Calculated properties

tetragonal Nb2Si (I4/mcm); DFT-LDA (remark: doubtful: it includes the strain energy of another functional's geometry); formation energy: -0.6 eV/atom
orthorhombic ordered Sr2Al2.5Ga0.5 (Amm2); SG4; formation energy: -0.2 eV/atom
rhombohedral ordered AlAs0.125P0.375Sb0.5 (R-3m); DFT (PBEsol); formation energy: -0.1 eV/atom
tetragonal MgCs2Br2Cl2 (I4/mmm); MACE-MPA-0+D3(BJ) (machine-learned potential); formation energy: -2.1 eV/atom
Cu3AgAl3 (P1); PET-MAD-S 1.6 (machine-learned potential); formation energy: -0.1 eV/atom
monoclinic ordered InTe0.25Se0.375S0.375 (Cm); SevenNet-l3i5+D3(BJ) (machine-learned potential); formation energy: -0.5 eV/atom
Te2As2Se (R-3m), sheet, 1 layer; PET-MAD-S 1.6+D3(BJ) (machine-learned potential); formation energy: 0.0 eV/atom
BaLa3Mg10Si6 (I4mm); r2SCAN meta-GGA; formation energy: -0.4 eV/atom
KRuO3 (P21/c); r2SCAN+D3(BJ)-ATM (remark: doubtful: it includes the strain energy of another functional's geometry); formation energy: -1.3 eV/atom
monoclinic Al8PtCuGd2Ge4 (C2/m); HSE06 hybrid DFT (remark: doubtful: it includes the strain energy of another functional's geometry); formation energy: -0.6 eV/atom
monoclinic V2PtTe6 (C2/m), 2D sheet, layer number N = 1; PET-OMat-S (machine-learned potential) (remark: doubtful: it includes the strain energy of another functional's geometry); formation energy: -0.3 eV/atom
HRhS2 (Pmn21); rVV10; formation energy: -0.4 eV/atom